1. AlAsSZn (space group R3m, #160): DFT-HSE06 theoretical bandgap 2.3 eV
2. Pb6SiO8 (space group F-43m): DD-r2SCANH lowest photon energy hν with α ≥ 10 μm⁻¹ 4.606 eV, spectral reflectance at 589 nm 13.04 %, refractive index n (λ = 589 nm) 2.130, optical constant k at λ = 589 nm 0.000, refractive index n (λ = 193 nm) 2.434, optical constant k at λ = 193 nm 1.817
3. wurtzite beryllium oxide, -0.75% [0001] uniaxial strain: DFT-r2SCAN wavenumber of the lowest-lying optical phonon at the Brillouin zone centre (negative if imaginary) 340.7 1/cm, mean phonon thermal conductivity κph at a temperature of 300 K 365.3 W/m·K, κ_lat ⊥ c at 300 K 364.5 W/m·K, lattice thermal conductivity in the c direction at 300 K 366.9 W/m·K, average lattice thermal conductivity of the isotopically pure crystal at 300 K 373.8 W/m·K; vs measured: unstrained BeO (P63mc): thermal conductivity = 272 W/(m K) (ceramic, 300 K, 2% porosity); unstrained BeO (alpha, P63mc): thermal conductivity = 2.72 W/(cm K) (300 K); unstrained BeO (bromellite, P63mc): thermal conductivity = 370 W/(m K) (in the basal plane)
4. Al2BeSeTe3 (space group P1, #1), +1.5% [100] uniaxial strain: DFT-r2SCAN static dielectric constant ε0 9